Simulation summary

r2SCAN+rVV10 run on CsScV2S7 [C2] finished: electron mass (along b) = 1.8 m_e, electron mass (at 2° from a) = 2.4 m_e, electron mass (at 2° from the normal to the ab plane) = 14 m_e
r2SCAN+rVV10 run on Cu2PtCl6 [R-3] finished: electron mass (in the ab plane) = 1.9 m_e, electron mass (along c) = 3.0 m_e
r2SCAN+rVV10 run on Ca3SnBr8 [R-3m] finished: electron mass (in the ab plane) = 0.60 m_e, electron mass (along c) = 5.4 m_e
r2SCAN+rVV10 run on Cs2ScI5 [I4mm] finished: electron mass (in the ab plane) = 2.3 m_e
r2SCAN+U run on CsNa2CrO4 [I-42m] finished: electron mass (in the ab plane) = 6.5 m_e, electron mass (along c) = 3.5 m_e
r2SCAN+U run on NaLa2WO6 [P21/c] finished: electron mass (along b) = 3.2 m_e, electron mass (at 23° from the normal to the bc plane) = 11 m_e, electron mass (at 4° from [10−1]) = 24 m_e
r2SCAN meta-GGA run on SrBi15Ti12O48 [P1] finished: electron mass (at 4° from [1−10]) = 1.7 m_e, electron mass (at 23° from a) = 5.1 m_e
r2SCAN+rVV10 run on Rb2Li2PuSe4 [C2/m] finished: electron mass (along b) = 2.2 m_e
r2SCAN+rVV10 run on AlTeBr [C2/m] finished: electron mass (along b) = 0.14 m_e, electron mass (at 20° from c) = 0.93 m_e, electron mass (at 20° from the normal to the bc plane) = 5.2 m_e
r2SCAN+rVV10 run on SnSb4Se7 [P-3m1] finished: electron mass (in the ab plane) = 0.17 m_e, electron mass (along c) = 0.31 m_e
r2SCAN+rVV10 run on AuGeF6 [P-1] finished: electron mass (along a) = 18 m_e
r2SCAN meta-GGA run on BaCaMo2O8 [I-4m2] finished: electron mass (in the ab plane) = 1.3 m_e, electron mass (along c) = 1.2 m_e
r2SCAN+U run on Cr3O8 [Pnnm] finished: electron mass (along c) = 1.4 m_e, electron mass (along b) = 14 m_e, electron mass (along a) = 17 m_e
r2SCAN meta-GGA run on ReSi2O3(PO4)3 [P-1] finished: electron mass (at 14° from a) = 13 m_e, electron mass (at 9° from c) = 50 m_e
r2SCAN meta-GGA run on Ag2SnF8 [C2/m] finished: electron mass (along b) = 2.0 m_e, electron mass (at 8° from c) = 10 m_e, electron mass (at 8° from the normal to the bc plane) = 20 m_e
r2SCAN meta-GGA run on K3LiIrO4 [C2/c] finished: electron mass (along b) = 38 m_e
r2SCAN+rVV10 run on C3H6ClN3 [P21/c] finished: electron mass (along b) = 2.9 m_e, electron mass (at 8° from c) = 13 m_e, electron mass (at 8° from the normal to the bc plane) = 36 m_e
r2SCAN+U+rVV10 run on Co3CrO8 [C2/m] finished: electron mass (along b) = 1.3 m_e, electron mass (at 3° from the normal to the ab plane) = 15 m_e, electron mass (at 3° from a) = 33 m_e
r2SCAN+rVV10 run on C8H6F3NO [P-1] finished: electron mass (at 20° from [1−10]) = 1.4 m_e, electron mass (at 25° from [110]) = 2.3 m_e, electron mass (at 11° from [111]) = 8.5 m_e
r2SCAN meta-GGA run on Na2NpO2Cl4 [C2/m] finished: electron mass (along b) = 2.5 m_e, electron mass (at 18° from [101]) = 36 m_e
r2SCAN meta-GGA run on LaGdCu2O4 [P-3m1] finished: electron mass (in the ab plane) = 1.1 m_e, electron mass (along c) = 1.5 m_e
r2SCAN+U run on MnTiMoO6 [P42nm] finished: electron mass (in the ab plane) = 1.7 m_e, electron mass (along c) = 0.84 m_e
r2SCAN+rVV10 run on Cs3Na2SnP3 [Cmce] finished: electron mass (along a) = 0.51 m_e, electron mass (along b) = 0.89 m_e, electron mass (along c) = 1.4 m_e
r2SCAN meta-GGA run on Na2ClF [P4/nmm] finished: electron mass (in the ab plane) = 0.46 m_e, electron mass (along c) = 0.50 m_e